DFT results

## Rh2Co3Ni (11-20) surface in P3m1, 7.7 Å thick film
r2SCAN results
net spin moment: 1.4 μ_B/atom